Calculated properties

Q: What does band alignment in G0W0 (on r2SCAN's bands) give for the wurtz-kesterite ZnAg2SiS4(010) surface?
A: The IP (G0W0) is 7.11 eV and the G0W0 electron affinity of the most stable surface is 3.98 eV.

Q: What does band alignment in G0W0 (on r2SCAN's bands) give for the (0001) surface of BiInSe3 [R3m] (remark: from the mean of two unlike faces)?
A: The IP (G0W0) is 6.32 eV and the G0W0 electron affinity of the most stable surface is 5.27 eV.

Task: estimate the G₀W₀@r2SCAN, with the vacuum from r2SCAN result for the LiCN(011) surface [Pnma, No. 62].
Answer: IP (G0W0) 10.37 eV and G0W0 electron affinity 0.15 eV

Task: estimate the band alignment in G0W0 (on r2SCAN's bands) result for the RbSbF5(011) surface [P1, No. 1].
Answer: IP (G0W0) 9.77 eV and G0W0 electron affinity of the most stable surface 2.51 eV

Task: estimate the band alignment in G0W0 (on r2SCAN's bands) result for the (100) surface of BaSrInNbO6 [F-43m].
Answer: IP (G0W0) 6.37 eV and G0W0 electron affinity of the most stable surface 0.72 eV

Q: What does band alignment in G0W0 (on r2SCAN's bands) give for the (100) surface of Pr3Si6N11 [P4bm] (remark: 4f levels left out)?
A: The IP (G0W0) is 5.81 eV and the G0W0 electron affinity is 1.12 eV.

Q: What does band alignment in G0W0 (on r2SCAN's bands) give for the CaSrGe(010) surface [Pnma, No. 62]?
A: The IP (G0W0) is 3.57 eV and the G0W0 electron affinity is 2.57 eV.

Q: What does band alignment in G0W0 (on r2SCAN's bands) give for the ordered Mg0.5Hg0.5Te(11-20) surface [R3m, No. 160] (remark: about 0.3 eV more on a face of like energy)?
A: The IP (G0W0) is 6.10 eV and the G0W0 electron affinity of the most stable surface is 4.91 eV.